Simulation summary

monoclinic GaAlSb2 (gallium aluminum antimonide) [Cm], +2.4% (001) biaxial strain by r2SCAN → calculated E_gap 0.45 eV
monoclinic Co4GeSi3 [P2_1], +3.6% [010] uniaxial strain by PBEsol → calculated E_gap 0.00 eV
BaHfSi3O9 [P-6c2], -0.8% biaxial strain in the (0001) plane by HSE06@PBE → calculated E_gap 6.65 eV
rhombohedral Ge7Si3 [R3m], +4.5% [0001] uniaxial strain by HSE06 → calculated E_gap 0.58 eV
W6RhPt [P4/mmm], +2% biaxial strain in the (001) plane, other dimensions held by PBEsol → calculated E_gap 0.00 eV
rhombohedral HgSnCO [R3m], shear strain of +3.6% between the [1-100] and [0001] directions by WC → calculated E_gap 0.00 eV
orthorhombic SnCP2H5I3 [Amm2] by HSE06@PBE → calculated E_gap 1.64 eV
cubic Cs2KYF6 (cesium potassium yttrium fluoride) [Fm-3m] by PBE0@PBE → calculated E_gap 10.08 eV
wurtzite SiC by HSE06@PBE → calculated E_gap 3.20 eV [measured: band gap = 3.2 eV (2H)]
Ge2HfN4 [Cc], +1% biaxial strain in the (100) plane by LDA → calculated E_gap 1.40 eV
tetragonal TiWO5 (titanium tungsten oxide) [I4mm] by LDA → calculated E_gap 0.62 eV
tetragonal La3Ti2N3O4 [I-4m2], under 8 GPa by PBEsol0 → calculated E_gap 2.85 eV